GGA-PBE run on cubic TiSi2 [Fm-3m] finished: density of states within about 0.2 eV of the Fermi level = 1.056 states/eV per atom, mean Fermi velocity = 3.544 10⁵ m/s
DFT-LDA run on rhombohedral ordered Ti0.5Hf0.5C [R-3m] finished: density of states within about 0.2 eV of the Fermi level = 0.150 states/eV per atom, mean Fermi velocity = 5.665 10⁵ m/s
WC run on fluorite-type LuH2 finished: density of states within about 0.2 eV of the Fermi level = 0.190 states/eV per atom, mean Fermi velocity = 7.258 10⁵ m/s
GGA-PBEsol run on orthorhombic FeNiB2 [Pmc2_1], +2.25% (001) biaxial strain (remark: doubtful) finished: density of states within about 0.2 eV of the Fermi level = 0.171 states/eV per atom
optB88-vdW run on hexagonal NbMoN2 [P6_3/mmc], in the WMoN2 lattice finished: density of states within about 0.2 eV of the Fermi level = 0.314 states/eV per atom
vdW-DF-cx run on orthorhombic Pd2GaSb [Pmn2_1], in the Ni2GaSb lattice finished: density of states within about 0.2 eV of the Fermi level = 0.214 states/eV per atom
GGA-PBEsol run on Na6GeS [P-6m2] finished: density of states within about 0.2 eV of the Fermi level = 0.274 states/eV per atom
DFT-LDA run on tetragonal Zr2TiMoN4 [I-4m2], +1% (001) biaxial strain finished: density of states within about 0.2 eV of the Fermi level = 0.572 states/eV per atom
r2SCAN meta-GGA run on rhombohedral HfTi3NbN5 [R3m], (0001) biaxial strain, ε∥ = +1%, ε⊥ = 0 finished: density of states within about 0.2 eV of the Fermi level = 0.415 states/eV per atom
DFT-LDA run on GeSiC2 [Pmm2] finished: density of states within about 0.2 eV of the Fermi level = 0.268 states/eV per atom, mean Fermi velocity = 7.363 10⁵ m/s
DFT-LDA run on cubic Hg2O [Pn-3m], under 2 GPa (remark: doubtful) finished: density of states within about 0.2 eV of the Fermi level = 0.259 states/eV per atom
RPBE run on tetragonal MnCoPt3Pd3 [P-4m2] finished: density of states within about 0.2 eV of the Fermi level = 1.096 states/eV per atom, spin polarisation near the Fermi level = -23.47 %, largest spin moment on one atom = 3.781 μB
TPSS run on V2CN [P4/mmm] finished: density of states within about 0.2 eV of the Fermi level = 0.658 states/eV per atom, mean Fermi velocity = 4.529 10⁵ m/s
LAK run on monoclinic Hf2Ti2NbN5 [Cm], uniaxial [001] strain of +2% finished: density of states within about 0.2 eV of the Fermi level = 0.298 states/eV per atom
PBE+D3(BJ) run on hexagonal ScSbSe2Te2 [P-6m2] finished: density of states within about 0.2 eV of the Fermi level = 0.639 states/eV per atom
WC run on tetragonal La2RuAlO6 [P4/mmm] finished: density of states within about 0.2 eV of the Fermi level = 0.353 states/eV per atom
GGA-PBE run on Ag3AuCu2Sn2 [Amm2], at 10 GPa finished: density of states within about 0.2 eV of the Fermi level = 0.260 states/eV per atom
GGA-PBEsol run on rhombohedral Ru2RhNiAl4 [R-3m], uniaxial ε_[0001] = -3%, ε⊥ = 0 finished: density of states within about 0.2 eV of the Fermi level = 0.186 states/eV per atom
rev-vdW-DF2 run on WReSe2Te2 [P-6m2] finished: density of states within about 0.2 eV of the Fermi level = 0.433 states/eV per atom
GGA-PBEsol run on tetragonal FePdCo2 [I4/mmm] finished: density of states within about 0.2 eV of the Fermi level = 0.971 states/eV per atom, mean Fermi velocity = 3.211 10⁵ m/s, spin polarisation near the Fermi level = -69.23 %, largest spin moment on one atom = 2.709 μB
GGA-PBE run on AgAuBi2 [Immm], on the lattice of AgInBi2 finished: density of states within about 0.2 eV of the Fermi level = 0.491 states/eV per atom, mean Fermi velocity = 7.541 10⁵ m/s
GGA-PBE run on tetragonal CdHgSTe [P4/mmm] finished: density of states within about 0.2 eV of the Fermi level = 0.283 states/eV per atom
GGA-PBEsol run on cubic MnAuNiIn [F-43m], strained +1.12% in shear between [110] and [001] finished: density of states within about 0.2 eV of the Fermi level = 0.570 states/eV per atom, mean Fermi velocity = 5.762 10⁵ m/s, spin polarisation near the Fermi level = -29.59 %, largest spin moment on one atom = 3.687 μB, energy relative to the unstrained cell = 0.327 meV/atom, shear stress = 0.590 GPa
GGA-PBEsol run on Cu2NiSn [Pmmn] finished: density of states within about 0.2 eV of the Fermi level = 0.404 states/eV per atom